DFT results

At the r2SCAN+rVV10 level, Ta (single atom) / free-standing 1L h-BN with tetravacancy (1 N + 3 adjacent atoms missing) (remark: not checked against measurements; the atom falls into the opening, which then holds it; leaving the opening costs more) shows a barrier to pass through the sheet from where it lands of 0.00 eV.
At the PBE0-D3(BJ)//ωB97X-D3(BJ) level, the reaction OsOCl₄(g) + e⁻ → OsOCl₃⁻(g) + Cl(g) (remark: not checked against measurements) shows a thermochemical threshold energy at 0 K of -0.81 eV.
At the r2SCAN on HSE06 geometries level, the Sn-F pair (Sn(Si)–Fᵢ) in diamond cubic silicon [No. 227] (charge 0, spin 1/2, about Cs symmetry, nucleus: Si with 4 Si at 2.33 to 2.36 Å, 5.44 Å from the atom with the most spin) (remark: this charge is never the stable one; probably depends on the cell's size) shows a net spin on the atom (in its Voronoi cell) of 0.017 electrons.
According to transition-state theory on rev-vdW-DF2//r2SCAN+rVV10, MoO2Cl2 adsorbed on a full inhibitor layer of butanoic acid (bound by nPrCOOH + OH* → C4H7O2* + H2O; 3.4 per nm²) on a-SiO₂ slab with 4.1 surface OH per nm² (1.45 nm² supercell) (remark: not checked against measurements; one patch of a glass that a learned potential made; the slab has a lower form; with estimated vibrations) has a log10 of the rate constant of molecular desorption in s⁻¹ (250 °C) of 12.1.
According to RPBE//r2SCAN+rVV10, the ligand transfer O* + TiF4 → O-TiF3* + F*, which hands F to a top Hf atom (originally bonded to 5 O) on bare a-HfO₂ (1.19 nm² surface cell) (remark: not checked against measurements; a higher saddle may lie on the way; one patch of a glass that a learned potential made) has a transition-state energy (relative to the separated reactants) of -0.73 eV and a reverse barrier of 0.21 eV.
At the HSE06 on r2SCAN geometries level, a Ga atom (bonded to 4 O; 2.78 Å from the defect) at an O vacancy holding one H (charge -1; as H on metal; the missing O was bonded to 1 In, 1 Ga and 1 Zn; nearest metals In at 1.7 Å, Ga at 1.8 Å, Zn at 2.1 Å, Zn at 2.8 Å and Ga at 3.1 Å) in InGaZnO₄ (amorphous, quench rate = 3 K/ps) (remark: such values missed their lab check; a learned potential made the glass; metals trap two of the electrons, and in HSE06 such forms are almost never as stable as charge +1) shows a quadrupole coupling C_Q of ⁷¹Ga of 32.7 MHz.
According to rev-vdW-DF2, a single Zn-for-Mo substitution in the uppermost atomic plane of Mo(110) (remark: this method missed its lab check on pure metals) has a substitution energy (Zn taken from solid Zn, Mo returned to solid Mo) of -0.55 eV and a segregation energy (from the like site 4.4 Å deep, negative if this site is favored) of -1.07 eV.
At the rev-vdW-DF2 level, the reaction MoCl5* + Si* → MoCl4* + SiCl* on Si-terminated hexagonal MoSi2(10-11) (remark: this method puts whole depositions too far uphill; the surface itself rearranges) shows a reaction energy (each species adsorbed separately) of -0.40 eV.
According to DD-PBE0 on HSE06 geometries, Li incorporated on the Ga sublattice in wurtzite gallium nitride (charge -1, spin 1/2, about C3v symmetry, nucleus: Ga with 4 N at 1.95 to 1.96 Å, 2.97 Å from the atom with the most spin) has a quadrupole coupling eQVzz/h of ⁶⁹Ga of 2.37 MHz and a net spin on the atom (in its Voronoi cell) of -0.003 electrons.
According to ωB97X-D3(BJ), gaseous NbCl5(NH3) (name: amminepentachloroniobium) has a zero-point energy of 1.263 eV.
According to ωB97X-D3(BJ), gaseous phenol⁺ (doublet, cation of: phenol) has a Hirshfeld charge on the OH group of 0.19 e, a Hirshfeld charge on the C atom that bears no H of 0.18 e, a least positive Hirshfeld charge on one CH group of 0.09 e, a most positive Hirshfeld charge on one CH group of 0.18 e, a Hirshfeld spin population on the OH group of 0.19 and a Hirshfeld spin population on the C atom that bears no H of 0.20.
At the harmonic transition-state theory on optB88-vdW//rev-vdW-DF2 level, the reaction AlH(CH3)Cl* → Al(CH3)Cl* + H* on Al-terminated Al3Ta(110) (remark: the same calculation in rev-vdW-DF2 missed its lab check on barriers) shows a log10 of the forward rate constant in s⁻¹ (200 °C) of 6.8, a log10 of the forward rate constant in s⁻¹ (300 °C) of 8.0, a log10 of the forward rate constant in s⁻¹ (400 °C) of 8.9 and a log10 of the reaction probability per collision from the gas (300 °C) of 0.0.